First-principles data

transition-state theory on RPBE with r2SCAN+rVV10's prefactor run on Ag_1 on Cu(110) (remark: the same calculation in r2SCAN+rVV10 missed its lab check on barriers) finished: adatom hop rate per path along the easy diffusion direction at 25 °C = 1.8e+08 s⁻¹, adatom hop rate per path along the easy diffusion direction at 100 °C = 1.2e+09 s⁻¹, adatom hop rate per path along the easy diffusion direction at 250 °C = 9.3e+09 s⁻¹, adatom hop rate per path along the easy diffusion direction at 400 °C = 3e+10 s⁻¹
transition-state theory on RPBE with r2SCAN+rVV10's prefactor run on Pd_1 on Pt(111) (remark: the same calculation in r2SCAN+rVV10 missed its lab check on barriers) finished: adatom hop rate per path along the easy diffusion direction at 25 °C = 6.8e+08 s⁻¹, adatom hop rate per path along the easy diffusion direction at 100 °C = 3.5e+09 s⁻¹, adatom hop rate per path along the easy diffusion direction at 250 °C = 2.3e+10 s⁻¹, adatom hop rate per path along the easy diffusion direction at 400 °C = 6.4e+10 s⁻¹
transition-state theory on PBEsol run on single adatom of W on Ta(110) with one quarter of its top-layer sites taken by Cr (remark: not checked against measurements; the added element's arrangement is assumed) finished: adatom hop rate per path along the easy diffusion direction at 25 °C = 9.6e-21 s⁻¹, adatom hop rate per path along the easy diffusion direction at 100 °C = 3e-14 s⁻¹, adatom hop rate per path along the easy diffusion direction at 250 °C = 7.7e-07 s⁻¹, adatom hop rate per path along the easy diffusion direction at 400 °C = 0.0098 s⁻¹